DFT results

formula & space group & method & remark & result & observed \\
\hline
Tl2BiSbTe4 & P2/m & r²SCAN+rVV10 & - & BTE-calculated LTC along the a axis at 300 K using r2SCAN 1.12 W/mK; κ_lat,b (300 K, BTE, r2SCAN) 1.16 W/mK; c-axis phonon thermal conductivity κph at T = 300 K (Boltzmann transport equation, r²SCAN meta-GGA) 0.88 W/mK; mean free path above which phonons carry half of the heat at 300 K (Boltzmann transport, r²SCAN) 10.9 nm; average lattice thermal conductivity κL at 300 K without isotope scattering (Boltzmann transport equation, r2SCAN) 1.04 W/mK; four-phonon scattering fraction for heat-carrying modes at 300 K from the Boltzmann transport equation with r2SCAN 15.0 % & - \\
Sm3GaO6 & Cmc21 & DFT-r2SCAN & - & BTE-calculated LTC along the a axis at 300 K using r2SCAN 4.90 W/mK; κ_lat,b (300 K, BTE, r2SCAN) 4.21 W/mK; c-axis phonon thermal conductivity κph at T = 300 K (Boltzmann transport equation, r²SCAN meta-GGA) 6.23 W/mK; mean free path above which phonons carry half of the heat at 300 K (Boltzmann transport, r²SCAN) 66.4 nm; average lattice thermal conductivity κL at 300 K without isotope scattering (Boltzmann transport equation, r2SCAN) 5.16 W/mK; four-phonon scattering fraction for heat-carrying modes at 300 K from the Boltzmann transport equation with r2SCAN 5.2 % & - \\
chalcopyrite ZnSiAs₂ & - & DFT-r2SCAN & - & BTE-calculated LTC along the a axis at 300 K using r2SCAN 22.56 W/mK; κ_lat,b (300 K, BTE, r2SCAN) 22.56 W/mK; c-axis phonon thermal conductivity κph at T = 300 K (Boltzmann transport equation, r²SCAN meta-GGA) 20.90 W/mK; mean free path above which phonons carry half of the heat at 300 K (Boltzmann transport, r²SCAN) 255.8 nm; average lattice thermal conductivity κL at 300 K without isotope scattering (Boltzmann transport equation, r2SCAN) 22.89 W/mK; four-phonon scattering fraction for heat-carrying modes at 300 K from the Boltzmann transport equation with r2SCAN 9.5 % & thermal conductivity 0.14 W/(cm K) (300 K), thermal conductivity 14 W/(m K) (298 K) \\
lithium cadmium titanium oxide (Li₂CdTiO₄) & I4̄2m & DFT-r2SCAN & - & BTE-calculated LTC along the a axis at 300 K using r2SCAN 8.07 W/mK; κ_lat,b (300 K, BTE, r2SCAN) 8.07 W/mK; c-axis phonon thermal conductivity κph at T = 300 K (Boltzmann transport equation, r²SCAN meta-GGA) 6.00 W/mK; mean free path above which phonons carry half of the heat at 300 K (Boltzmann transport, r²SCAN) 44.3 nm; average lattice thermal conductivity κL at 300 K without isotope scattering (Boltzmann transport equation, r2SCAN) 7.53 W/mK; four-phonon scattering fraction for heat-carrying modes at 300 K from the Boltzmann transport equation with r2SCAN 9.5 % & - \\
K2SiN2 & Ibam & DFT-r2SCAN & - & BTE-calculated LTC along the a axis at 300 K using r2SCAN 1.44 W/mK; κ_lat,b (300 K, BTE, r2SCAN) 1.21 W/mK; c-axis phonon thermal conductivity κph at T = 300 K (Boltzmann transport equation, r²SCAN meta-GGA) 18.26 W/mK; mean free path above which phonons carry half of the heat at 300 K (Boltzmann transport, r²SCAN) 11.9 nm; average lattice thermal conductivity κL at 300 K without isotope scattering (Boltzmann transport equation, r2SCAN) 7.30 W/mK; four-phonon scattering fraction for heat-carrying modes at 300 K from the Boltzmann transport equation with r2SCAN 10.1 % & - \\
thallium lanthanum selenide (TlLaSe₂) & R3̄m & r²SCAN+rVV10 & - & BTE-calculated LTC along the a axis at 300 K using r2SCAN 1.51 W/mK; κ_lat,b (300 K, BTE, r2SCAN) 1.51 W/mK; c-axis phonon thermal conductivity κph at T = 300 K (Boltzmann transport equation, r²SCAN meta-GGA) 1.03 W/mK; mean free path above which phonons carry half of the heat at 300 K (Boltzmann transport, r²SCAN) 6.6 nm; average lattice thermal conductivity κL at 300 K without isotope scattering (Boltzmann transport equation, r2SCAN) 1.36 W/mK; four-phonon scattering fraction for heat-carrying modes at 300 K from the Boltzmann transport equation with r2SCAN 19.0 % & - \\
Mg3TeO6 & R-3 & DFT-r2SCAN & - & BTE-calculated LTC along the a axis at 300 K using r2SCAN 8.38 W/mK; κ_lat,b (300 K, BTE, r2SCAN) 8.38 W/mK; c-axis phonon thermal conductivity κph at T = 300 K (Boltzmann transport equation, r²SCAN meta-GGA) 8.37 W/mK; mean free path above which phonons carry half of the heat at 300 K (Boltzmann transport, r²SCAN) 44.5 nm; average lattice thermal conductivity κL at 300 K without isotope scattering (Boltzmann transport equation, r2SCAN) 8.47 W/mK; four-phonon scattering fraction for heat-carrying modes at 300 K from the Boltzmann transport equation with r2SCAN 5.3 % & - \\
calcite LuBO₃ & - & DFT-r2SCAN & - & BTE-calculated LTC along the a axis at 300 K using r2SCAN 8.58 W/mK; κ_lat,b (300 K, BTE, r2SCAN) 8.58 W/mK; c-axis phonon thermal conductivity κph at T = 300 K (Boltzmann transport equation, r²SCAN meta-GGA) 9.43 W/mK; mean free path above which phonons carry half of the heat at 300 K (Boltzmann transport, r²SCAN) 52.0 nm; average lattice thermal conductivity κL at 300 K without isotope scattering (Boltzmann transport equation, r2SCAN) 8.99 W/mK; four-phonon scattering fraction for heat-carrying modes at 300 K from the Boltzmann transport equation with r2SCAN 5.0 % & - \\
potassium sodium aluminum arsenide (K₂NaAlAs₂) & Ibam & DFT-r2SCAN & - & BTE-calculated LTC along the a axis at 300 K using r2SCAN 2.06 W/mK; κ_lat,b (300 K, BTE, r2SCAN) 1.23 W/mK; c-axis phonon thermal conductivity κph at T = 300 K (Boltzmann transport equation, r²SCAN meta-GGA) 3.20 W/mK; mean free path above which phonons carry half of the heat at 300 K (Boltzmann transport, r²SCAN) 17.0 nm; average lattice thermal conductivity κL at 300 K without isotope scattering (Boltzmann transport equation, r2SCAN) 2.17 W/mK; four-phonon scattering fraction for heat-carrying modes at 300 K from the Boltzmann transport equation with r2SCAN 10.9 % & - \\
yttrium zirconium oxide (Y₂ZrO₅) & Pnma & DFT-r2SCAN & - & BTE-calculated LTC along the a axis at 300 K using r2SCAN 5.85 W/mK; κ_lat,b (300 K, BTE, r2SCAN) 7.64 W/mK; c-axis phonon thermal conductivity κph at T = 300 K (Boltzmann transport equation, r²SCAN meta-GGA) 6.79 W/mK; mean free path above which phonons carry half of the heat at 300 K (Boltzmann transport, r²SCAN) 37.0 nm; average lattice thermal conductivity κL at 300 K without isotope scattering (Boltzmann transport equation, r2SCAN) 6.79 W/mK; four-phonon scattering fraction for heat-carrying modes at 300 K from the Boltzmann transport equation with r2SCAN 4.0 % & - \\
Cd₄Te₃S & Pmm2 & r²SCAN+rVV10 & - & BTE-calculated LTC along the a axis at 300 K using r2SCAN 3.64 W/mK; κ_lat,b (300 K, BTE, r2SCAN) 3.05 W/mK; c-axis phonon thermal conductivity κph at T = 300 K (Boltzmann transport equation, r²SCAN meta-GGA) 3.03 W/mK; mean free path above which phonons carry half of the heat at 300 K (Boltzmann transport, r²SCAN) 131.7 nm; average lattice thermal conductivity κL at 300 K without isotope scattering (Boltzmann transport equation, r2SCAN) 3.27 W/mK; four-phonon scattering fraction for heat-carrying modes at 300 K from the Boltzmann transport equation with r2SCAN 28.2 % & - \\
copper magnesium gallium sulfide (CuMg₂GaS₄) & I4̄2m & DFT-r2SCAN & - & BTE-calculated LTC along the a axis at 300 K using r2SCAN 6.79 W/mK; κ_lat,b (300 K, BTE, r2SCAN) 6.79 W/mK; c-axis phonon thermal conductivity κph at T = 300 K (Boltzmann transport equation, r²SCAN meta-GGA) 5.86 W/mK; mean free path above which phonons carry half of the heat at 300 K (Boltzmann transport, r²SCAN) 105.3 nm; average lattice thermal conductivity κL at 300 K without isotope scattering (Boltzmann transport equation, r2SCAN) 6.55 W/mK; four-phonon scattering fraction for heat-carrying modes at 300 K from the Boltzmann transport equation with r2SCAN 13.5 % & - \\
defect chalcopyrite Ga₂CoS₄ & - & r²SCAN+rVV10 & without scattering by spins & BTE-calculated LTC along the a axis at 300 K using r2SCAN 14.78 W/mK; κ_lat,b (300 K, BTE, r2SCAN) 14.78 W/mK; c-axis phonon thermal conductivity κph at T = 300 K (Boltzmann transport equation, r²SCAN meta-GGA) 18.72 W/mK; average lattice thermal conductivity κL at 300 K without isotope scattering (Boltzmann transport equation, r2SCAN) 16.37 W/mK; largest eigenvalue of κ_lat (r2SCAN, phonon BTE, T = 300 K) 18.72 W/mK & - \\
HfCs₂Te₃O₁₂ & R3̄m & DFT-r2SCAN & - & BTE-calculated LTC along the a axis at 300 K using r2SCAN 5.08 W/mK; κ_lat,b (300 K, BTE, r2SCAN) 5.08 W/mK; c-axis phonon thermal conductivity κph at T = 300 K (Boltzmann transport equation, r²SCAN meta-GGA) 4.89 W/mK; mean free path above which phonons carry half of the heat at 300 K (Boltzmann transport, r²SCAN) 23.6 nm; average lattice thermal conductivity κL at 300 K without isotope scattering (Boltzmann transport equation, r2SCAN) 5.05 W/mK; four-phonon scattering fraction for heat-carrying modes at 300 K from the Boltzmann transport equation with r2SCAN 15.3 % & - \\
Bi₂OSe₂ & C2/m & r²SCAN+rVV10 & - & BTE-calculated LTC along the a axis at 300 K using r2SCAN 0.96 W/mK; κ_lat,b (300 K, BTE, r2SCAN) 4.08 W/mK; c-axis phonon thermal conductivity κph at T = 300 K (Boltzmann transport equation, r²SCAN meta-GGA) 1.29 W/mK; mean free path above which phonons carry half of the heat at 300 K (Boltzmann transport, r²SCAN) 15.8 nm; average lattice thermal conductivity κL at 300 K without isotope scattering (Boltzmann transport equation, r2SCAN) 2.10 W/mK; four-phonon scattering fraction for heat-carrying modes at 300 K from the Boltzmann transport equation with r2SCAN 10.0 % & - \\
thallium yttrium telluride (TlYTe₄) & P4/nbm & DFT-r2SCAN & - & BTE-calculated LTC along the a axis at 300 K using r2SCAN 0.78 W/mK; κ_lat,b (300 K, BTE, r2SCAN) 0.78 W/mK; c-axis phonon thermal conductivity κph at T = 300 K (Boltzmann transport equation, r²SCAN meta-GGA) 0.25 W/mK; mean free path above which phonons carry half of the heat at 300 K (Boltzmann transport, r²SCAN) 7.2 nm; average lattice thermal conductivity κL at 300 K without isotope scattering (Boltzmann transport equation, r2SCAN) 0.61 W/mK; four-phonon scattering fraction for heat-carrying modes at 300 K from the Boltzmann transport equation with r2SCAN 16.8 % & - \\
BiAl2S4 & P4/nnc & r²SCAN+rVV10 & - & BTE-calculated LTC along the a axis at 300 K using r2SCAN 4.24 W/mK; κ_lat,b (300 K, BTE, r2SCAN) 4.24 W/mK; c-axis phonon thermal conductivity κph at T = 300 K (Boltzmann transport equation, r²SCAN meta-GGA) 8.82 W/mK; mean free path above which phonons carry half of the heat at 300 K (Boltzmann transport, r²SCAN) 63.9 nm; average lattice thermal conductivity κL at 300 K without isotope scattering (Boltzmann transport equation, r2SCAN) 5.82 W/mK; four-phonon scattering fraction for heat-carrying modes at 300 K from the Boltzmann transport equation with r2SCAN 6.6 % & - \\
lead hafnium titanium oxide (Pb₄HfTi₃O₁₂) & I4mm & DFT-r2SCAN & - & BTE-calculated LTC along the a axis at 300 K using r2SCAN 2.30 W/mK; κ_lat,b (300 K, BTE, r2SCAN) 2.30 W/mK; c-axis phonon thermal conductivity κph at T = 300 K (Boltzmann transport equation, r²SCAN meta-GGA) 1.52 W/mK; mean free path above which phonons carry half of the heat at 300 K (Boltzmann transport, r²SCAN) 7.6 nm; average lattice thermal conductivity κL at 300 K without isotope scattering (Boltzmann transport equation, r2SCAN) 2.04 W/mK; four-phonon scattering fraction for heat-carrying modes at 300 K from the Boltzmann transport equation with r2SCAN 21.0 % & - \\
spinel SnInCuS₄ & Imma & r²SCAN+rVV10 & - & BTE-calculated LTC along the a axis at 300 K using r2SCAN 5.47 W/mK; κ_lat,b (300 K, BTE, r2SCAN) 4.32 W/mK; c-axis phonon thermal conductivity κph at T = 300 K (Boltzmann transport equation, r²SCAN meta-GGA) 5.14 W/mK; mean free path above which phonons carry half of the heat at 300 K (Boltzmann transport, r²SCAN) 98.9 nm; average lattice thermal conductivity κL at 300 K without isotope scattering (Boltzmann transport equation, r2SCAN) 5.00 W/mK; four-phonon scattering fraction for heat-carrying modes at 300 K from the Boltzmann transport equation with r2SCAN 10.5 % & - \\
Y₂TeSe₂ & Immm & r²SCAN+rVV10 & - & BTE-calculated LTC along the a axis at 300 K using r2SCAN 5.50 W/mK; κ_lat,b (300 K, BTE, r2SCAN) 5.91 W/mK; c-axis phonon thermal conductivity κph at T = 300 K (Boltzmann transport equation, r²SCAN meta-GGA) 2.94 W/mK; mean free path above which phonons carry half of the heat at 300 K (Boltzmann transport, r²SCAN) 19.7 nm; average lattice thermal conductivity κL at 300 K without isotope scattering (Boltzmann transport equation, r2SCAN) 4.85 W/mK; four-phonon scattering fraction for heat-carrying modes at 300 K from the Boltzmann transport equation with r2SCAN 20.2 % & - \\
zirconium aluminum oxide (Zr₃Al₂O) & P4₁32 & DFT-r2SCAN & without scattering by electrons; metallic, and in good metals electrons carry most of the heat; the lattice part leaves out scattering by electrons, so may be too high & BTE-calculated LTC along the a axis at 300 K using r2SCAN 9.90 W/mK; κ_lat,b (300 K, BTE, r2SCAN) 9.90 W/mK; c-axis phonon thermal conductivity κph at T = 300 K (Boltzmann transport equation, r²SCAN meta-GGA) 9.90 W/mK; average lattice thermal conductivity κL at 300 K without isotope scattering (Boltzmann transport equation, r2SCAN) 10.23 W/mK; highest directional κL at 300 K (r2SCAN) 9.90 W/mK & - \\
chalcopyrite AgGaSe2 & I-42d & DFT-r2SCAN & - & BTE-calculated LTC along the a axis at 300 K using r2SCAN 0.85 W/mK; κ_lat,b (300 K, BTE, r2SCAN) 0.85 W/mK; c-axis phonon thermal conductivity κph at T = 300 K (Boltzmann transport equation, r²SCAN meta-GGA) 0.74 W/mK; mean free path above which phonons carry half of the heat at 300 K (Boltzmann transport, r²SCAN) 8.1 nm; average lattice thermal conductivity κL at 300 K without isotope scattering (Boltzmann transport equation, r2SCAN) 0.82 W/mK; four-phonon scattering fraction for heat-carrying modes at 300 K from the Boltzmann transport equation with r2SCAN 34.8 % & thermal conductivity 1.1 W/(m K) (single crystal, in the basal plane), thermal conductivity 1 W/(m K) (single crystal, along c) \\
manganese aluminum chromium sulfide (Mn₂AlCr₃S₈) & R3̄m & DFT-r2SCAN & without scattering by spins & BTE-calculated LTC along the a axis at 300 K using r2SCAN 16.96 W/mK; κ_lat,b (300 K, BTE, r2SCAN) 16.96 W/mK; c-axis phonon thermal conductivity κph at T = 300 K (Boltzmann transport equation, r²SCAN meta-GGA) 15.43 W/mK; average lattice thermal conductivity κL at 300 K without isotope scattering (Boltzmann transport equation, r2SCAN) 16.56 W/mK; largest eigenvalue of κ_lat (r2SCAN, phonon BTE, T = 300 K) 16.96 W/mK & - \\
cobalt iron oxide (Co₂FeO₄) & Imma & DFT-r2SCAN & without scattering by spins & BTE-calculated LTC along the a axis at 300 K using r2SCAN 25.68 W/mK; κ_lat,b (300 K, BTE, r2SCAN) 22.93 W/mK; c-axis phonon thermal conductivity κph at T = 300 K (Boltzmann transport equation, r²SCAN meta-GGA) 21.89 W/mK; average lattice thermal conductivity κL at 300 K without isotope scattering (Boltzmann transport equation, r2SCAN) 23.54 W/mK; largest eigenvalue of κ_lat (r2SCAN, phonon BTE, T = 300 K) 25.68 W/mK & - \\
manganese gallium vanadium selenide (Mn₃GaVSe₈) & R3m & DFT-r2SCAN & without scattering by electrons or spins; metallic, and in good metals electrons carry most of the heat; the lattice part leaves out scattering by electrons, so may be too high & BTE-calculated LTC along the a axis at 300 K using r2SCAN 1.87 W/mK; κ_lat,b (300 K, BTE, r2SCAN) 1.87 W/mK; c-axis phonon thermal conductivity κph at T = 300 K (Boltzmann transport equation, r²SCAN meta-GGA) 1.83 W/mK; average lattice thermal conductivity κL at 300 K without isotope scattering (Boltzmann transport equation, r2SCAN) 1.86 W/mK; largest eigenvalue of κ_lat (r2SCAN, phonon BTE, T = 300 K) 1.87 W/mK & - \\
silver magnesium indium telluride (AgMgInTe₃) & Cm & r²SCAN+rVV10 & - & BTE-calculated LTC along the a axis at 300 K using r2SCAN 1.65 W/mK; κ_lat,b (300 K, BTE, r2SCAN) 2.00 W/mK; c-axis phonon thermal conductivity κph at T = 300 K (Boltzmann transport equation, r²SCAN meta-GGA) 1.62 W/mK; mean free path above which phonons carry half of the heat at 300 K (Boltzmann transport, r²SCAN) 54.5 nm; average lattice thermal conductivity κL at 300 K without isotope scattering (Boltzmann transport equation, r2SCAN) 1.76 W/mK; four-phonon scattering fraction for heat-carrying modes at 300 K from the Boltzmann transport equation with r2SCAN 32.4 % & - \\
K₂SiAs₂ & Ibam & DFT-r2SCAN & - & BTE-calculated LTC along the a axis at 300 K using r2SCAN 1.12 W/mK; κ_lat,b (300 K, BTE, r2SCAN) 0.86 W/mK; c-axis phonon thermal conductivity κph at T = 300 K (Boltzmann transport equation, r²SCAN meta-GGA) 2.79 W/mK; mean free path above which phonons carry half of the heat at 300 K (Boltzmann transport, r²SCAN) 17.0 nm; average lattice thermal conductivity κL at 300 K without isotope scattering (Boltzmann transport equation, r2SCAN) 1.61 W/mK; four-phonon scattering fraction for heat-carrying modes at 300 K from the Boltzmann transport equation with r2SCAN 12.0 % & - \\
Cu2Al2SeS3 & C2 & DFT-r2SCAN & - & BTE-calculated LTC along the a axis at 300 K using r2SCAN 6.30 W/mK; κ_lat,b (300 K, BTE, r2SCAN) 5.76 W/mK; c-axis phonon thermal conductivity κph at T = 300 K (Boltzmann transport equation, r²SCAN meta-GGA) 6.20 W/mK; mean free path above which phonons carry half of the heat at 300 K (Boltzmann transport, r²SCAN) 199.3 nm; average lattice thermal conductivity κL at 300 K without isotope scattering (Boltzmann transport equation, r2SCAN) 6.11 W/mK; four-phonon scattering fraction for heat-carrying modes at 300 K from the Boltzmann transport equation with r2SCAN 11.8 % & - \\
strontium tungsten nitride (SrWN₃) & P1 & r²SCAN+rVV10 & - & BTE-calculated LTC along the a axis at 300 K using r2SCAN 9.57 W/mK; κ_lat,b (300 K, BTE, r2SCAN) 5.56 W/mK; c-axis phonon thermal conductivity κph at T = 300 K (Boltzmann transport equation, r²SCAN meta-GGA) 5.42 W/mK; mean free path above which phonons carry half of the heat at 300 K (Boltzmann transport, r²SCAN) 34.3 nm; average lattice thermal conductivity κL at 300 K without isotope scattering (Boltzmann transport equation, r2SCAN) 7.19 W/mK; four-phonon scattering fraction for heat-carrying modes at 300 K from the Boltzmann transport equation with r2SCAN 8.5 % & - \\
kyawthuite (BiSbO₄) & - & DFT-r2SCAN & - & BTE-calculated LTC along the a axis at 300 K using r2SCAN 8.56 W/mK; κ_lat,b (300 K, BTE, r2SCAN) 7.07 W/mK; c-axis phonon thermal conductivity κph at T = 300 K (Boltzmann transport equation, r²SCAN meta-GGA) 9.57 W/mK; mean free path above which phonons carry half of the heat at 300 K (Boltzmann transport, r²SCAN) 34.7 nm; average lattice thermal conductivity κL at 300 K without isotope scattering (Boltzmann transport equation, r2SCAN) 8.03 W/mK; four-phonon scattering fraction for heat-carrying modes at 300 K from the Boltzmann transport equation with r2SCAN 7.8 % & - \\
scandium indium nitride (ScIn₃N₄) & Cm & DFT-r2SCAN & - & BTE-calculated LTC along the a axis at 300 K using r2SCAN 46.00 W/mK; κ_lat,b (300 K, BTE, r2SCAN) 63.32 W/mK; c-axis phonon thermal conductivity κph at T = 300 K (Boltzmann transport equation, r²SCAN meta-GGA) 47.86 W/mK; mean free path above which phonons carry half of the heat at 300 K (Boltzmann transport, r²SCAN) 200.9 nm; average lattice thermal conductivity κL at 300 K without isotope scattering (Boltzmann transport equation, r2SCAN) 52.57 W/mK; four-phonon scattering fraction for heat-carrying modes at 300 K from the Boltzmann transport equation with r2SCAN 5.0 % & - \\
cubic BaSnO3 & Pm-3m & r²SCAN+rVV10 & - & BTE-calculated LTC along the a axis at 300 K using r2SCAN 9.09 W/mK; κ_lat,b (300 K, BTE, r2SCAN) 9.09 W/mK; c-axis phonon thermal conductivity κph at T = 300 K (Boltzmann transport equation, r²SCAN meta-GGA) 9.09 W/mK; mean free path above which phonons carry half of the heat at 300 K (Boltzmann transport, r²SCAN) 16.2 nm; average lattice thermal conductivity κL at 300 K without isotope scattering (Boltzmann transport equation, r2SCAN) 9.20 W/mK; four-phonon scattering fraction for heat-carrying modes at 300 K from the Boltzmann transport equation with r2SCAN 11.0 % & thermal conductivity 9.7 W/(m K) (ceramic, 298 K, 95% dense, laser flash), thermal conductivity 9.7 W/(m K) (cubic, ceramic, 298 K) \\